Computed values

formula, case, functional, remark, result
bare Cu(111) surface, "C atom (bonded to 2 H and 2 C; one of 2 alike) of intact adsorbed BuOH, adsorbed at an areal density of 1.14/nm²", r2SCAN on r2SCAN+rVV10 geometries, -, net Bader charge of the carbon atom in the ground state 0.06 e; spread of the C 1s initial-state shifts across like atoms (highest minus lowest) 0.22 eV
α-cristobalite SiO2(101) surface with 4.9 single silanol groups per nm², "C atom (in C10H25HfN2O; bonded to 3 H and C; one of 5 alike) of the adsorbed product of the step O-Hf(NEtMe)3* + tBuOH → O-Hf(NEtMe)2(OtBu)* + HNEtMe (earlier: Hf(NEtMe)4 binds at O-H and loses NEtMe as HNEtMe), adsorbed at an areal density of 0.61/nm²", r2SCAN on r2SCAN+rVV10 geometries, the product may have lower forms, net Bader charge of the carbon atom in the ground state 0.02 e; Bader charge of C with the core hole (hole charge included) -1.13 e; change in adsorbate Bader electron population from the ground state to the core-hole state (overestimates electron transfer) 0.06; spread of the C 1s initial-state shifts across like atoms (highest minus lowest) 0.41 eV
"Ru(0001), with a quarter layer of O in hcp hollows (2×2)", "C atom (bonded to 3 H and C; one of 2 alike) of intact adsorbed 3-hexyne, coverage 0.99 per nm²", r2SCAN on r2SCAN+rVV10 geometries, -, net Bader charge of the carbon atom in the ground state -0.01 e; Bader charge of C with the core hole (hole charge included) -1.11 e; change in adsorbate Bader electron population from the ground state to the core-hole state (overestimates electron transfer) 0.51
"hydroxylated monoclinic HfO2(-111), with 2.3 terminal OH and 2.3 bridging OH per nm²", "C atom (in C2H7HfNO; bonded to 3 H and N; one of 2 alike) of the adsorbed product of the step (O)2Hf(NMe2)2* + H2O → (O)2Hf(NMe2)(OH)* + HNMe2 (earlier: Hf(NMe2)4 binds at O-H and loses NMe2 as HNMe2, then the grafted group loses NMe2 as HNMe2 to another O-H), coverage 0.76 per nm²", r2SCAN on r2SCAN+rVV10 geometries, the product may have lower forms, net Bader charge of the carbon atom in the ground state 0.28 e; Bader charge of C with the core hole (hole charge included) -0.80 e; change in adsorbate Bader electron population from the ground state to the core-hole state (overestimates electron transfer) 0.18; spread of the C 1s initial-state shifts across like atoms (highest minus lowest) 0.27 eV